We ran ωB97M-V/SMD//B3LYP-D4 with no outer waters on aqueous [SiF6]²⁻ (octahedral, singlet) and found that its intrinsic atomic orbital charge on Si is 2.02 e and its mean intrinsic atomic orbital charge per F ligand is -0.67 e.

We ran ωB97M-V/SMD//B3LYP-D4 with no outer waters on aqueous [SiF2(OH)2] (tetrahedral, singlet) and found that its intrinsic atomic orbital charge on Si is 2.09 e, its mean intrinsic atomic orbital charge per F ligand is -0.58 e, its mean intrinsic atomic orbital charge per hydroxide ligand is -0.47 e and its intrinsic atomic orbital charge on the most positive H is 0.442 e.